DFT results

We ran SevenNet-l3i5 (machine-learned potential) on Mg₂LaZn₂ [I4/mmm, no. 139] and found that its compression modulus is 47 GPa.